According to PET-MAD-S 1.6 (machine-learned potential), trigonal Mg6SeS5 (space group #157) has a ΔE_f of -1.64 eV atom⁻¹.
At the PBEsol level, the (11-20) surface of FeNiCu (space group P3m1) (6.2 Å film) shows a γ_surf of 2.42 J/m^2.
According to PBEsol, a neutral Sn vacancy (next to 6 Pt) in PtCuSn2 (space group P-6m2) (32-atom cell, from the pure elements) has a formation energy E_f of 2.89 eV.
According to PBEsol, TiMo3C3N (space group P3m1) has a volume of 10.2 Å^3/atom.
According to PBEsol, the (100) surface of tetragonal CaMnFeP2 (space group #119) (5.7 Å film) (remark: doubtful) has a γ_surf of 2.13 J/m^2.
At the PET-OMAD-S+D3(BJ) (machine-learned potential) level, a two-dimensional (2D) nanosheet of rhombohedral CdCl2 (space group #166) (1 layer) shows a ΔE_f of -1.10 eV atom⁻¹.
At the r2SCAN level, a neutral As vacancy (site 3 of 3) in InAlPAs (space group P3m1) (36-atom cell, from the pure elements) (remark: doubtful) shows a formation energy E_f of 4.57 eV.
At the PBE level, a two-dimensional (2D) nanosheet of Si2AsP (remark: doubtful) shows an EA of 3.87 eV.
At the PBE level, the (100) surface of orthorhombic GeSiO4 (space group #31) (7.0 Å film) shows an EA of 5.83 eV.
At the PBEsol level, the (110) surface of CoNi2Cu (space group Pmm2) (6.0 Å film) shows a mean distance to the closest neighbouring atom of 2.414 Å, a separation of the film's two opposite outermost atomic planes of 4.150 Å and a shortest interatomic distance of 2.392 Å.
According to PBEsol, a neutral S-site vacancy (site 2 of 2) in monoclinic Cd3SSe2 (space group #8) (24-atom cell) has a theoretical largest energy gap near the Fermi level of 1.096 eV and a theoretical E_gap (HOMO-LUMO) of 1.096 eV.
According to PBE, a Sn dopant on a Ga site in trigonal InGaAlP3 (space group #156) (1 in 4) has a lattice constant a of 4.037 Å, a cell parameter along the c axis of 9.858 Å, a mean distance between the dopant and its 4 nearest neighbours of 2.575 Å and a change in average atomic volume of 2.435 %.
At the PBEsol level, a Fe dopant on a Cr site in calcite-type CrBO3 (1 in 8) shows a lattice constant a of 4.556 Å, a cell parameter along the c axis of 14.10 Å, a mean distance between the dopant and its 6 nearest neighbours of 1.944 Å and a change in average atomic volume of -1.010 %.
When Sn (I41/amd) is measured, the work function is 4.4 eV ((100) face). At the PBEsol level, the (100) surface of orthorhombic Sn (space group #74) (8.6 Å film) shows a work function φ of 4.13 eV.
According to r2SCAN, the (110) surface of NaCl-type CaSe (12.5 Å film) has a mean distance to the closest neighbouring atom of 2.894 Å, a separation of the film's two opposite outermost atomic planes of 10.59 Å and a shortest interatomic distance of 2.838 Å.
At the r2SCAN level, a Sn dopant on an Al site in orthorhombic Sc2InAlN4 (space group #25) (1 in 4) shows a lattice constant a of 3.164 Å, a b lattice parameter of 4.519 Å, a cell parameter along the c axis of 6.312 Å, a mean distance between the dopant and its 6 nearest neighbours of 2.243 Å and a change in average atomic volume of 1.999 %.
At the PBE level, the (100) surface of orthorhombic SiSn (space group #25) (10.7 Å film, hydrogen-capped) shows an ionization potential (IP) of 4.53 eV.
According to PBE, hexagonal WMoCo6 (space group #187) has a density of states N(E) averaged over approximately E_F ± 0.4 eV of 0.892 states/eV per atom, a spin polarisation near the Fermi level of -5.15 % and a maximum atom-resolved spin moment of 0.386 Bohr magnetons.
At the PBEsol level, the (111) surface of L12 Au3Cu (4.6 Å film) shows a γ_surf of 1.04 J/m^2.
According to PBE, a neutral Y-site vacancy in hexagonal Be2YN2Br (space group #187) (24-atom cell) (remark: doubtful) has a density of states N(E) averaged over approximately E_F ± 0.4 eV of 0.363 states/eV per atom.
Experimentally, CsCl (Pm-3m) has an ionisation energy of 7.71 eV (photoelectric threshold). According to HSE06, the (110) surface of rock-salt CsCl (space group #225) (14.6 Å film) has an ionization potential (IP) of 6.45 eV.
At the MS2 level, a sheet of r-BN (space group R3m) (1 layer) shows an ionization potential (IP) of 5.92 eV.
At the PBE level, neutral O at an interstitial site in tetragonal Cu2GaBSe4 (space group #82) (32-atom cell, from the pure elements) (remark: doubtful: it includes the strain energy of another functional's geometry) shows a formation energy E_f of -0.81 eV.
According to r2SCAN, a neutral Ti-on-Hf antisite defect in tetragonal HfTi2N3 (space group #139) (30-atom cell) has a density of states N(E) averaged over approximately E_F ± 0.4 eV of 0.394 states/eV per atom.
At the PBEsol level, tetragonal AlInGa2Sb4 (space group #111) shows a ΔE_f of -0.09 eV atom⁻¹.
According to revPBE+D3(BJ), the (11-20) surface of hexagonal Ca3SSe2 (space group #187) (4.1 Å film) has an ionization potential (IP) of 5.25 eV.
According to r2SCAN, RbKW2O6 (space group Fm-3m) has a density of 7.949 g/cm3, a mean distance to the closest neighbouring atom of 2.136 Å, a lattice constant a of 7.892 Å, a mean K–neighbor distance (12 nearest neighbors) of 2.790 Å and a mean Rb–neighbor distance (12 nearest neighbors) of 2.790 Å.
According to WC, the (110) surface of gamma-TiAl (space group #123) (14.0 Å film) has a density of states N(E) averaged over approximately E_F ± 0.2 eV of 0.994 states/eV per atom.
According to PBE, Ni2CuAg3 (space group Amm2) (remark: doubtful: it includes the strain energy of another functional's geometry) has a NiCu2–NiAg2 mixing energy (I4/mmm endmembers as reference) of 38.63 meV/atom.
At the PBE level, rhombohedral Y3ScIn4O12 (space group #146) shows a ScInO3–YInO3 mixing energy (R3c endmembers as reference) of 7.617 meV/atom and a directionally averaged hole effective mass (harmonic mean) of 2.653 m0.
According to rVV10, a sheet of VNi3Te8 (space group C2/m) (2 layers) has a work function φ of 4.79 eV.
At the r2SCAN level, trigonal In3AlGa2P3As3 (space group #157) shows a bulk modulus B_0 of 69 GPa.